Calculated properties

[GGA-PBEsol] Fe3O4 (triiron tetraoxide) (space group Fd-3m), under biaxial strain of +0.8% in the (110) plane (remark: not the ground state): density of states N(E) averaged over approximately EF ± 0.4 eV = 0.875 states/eV per atom, spin polarization near the Fermi level = -92.62 %, maximum site-projected spin moment = 3.365 μ_B, total energy per atom referenced to zero strain = 0.740 meV/atom, mean in-plane normal stress in the tension-positive convention = 1.736 GPa; vs measured: unstrained Fe3O4 (Fd-3m): ordered moment 3.82 μB (single crystal, for Fe, 298 K, A (tetrahedral) site, 1.2% Ti, room temperature uncertain)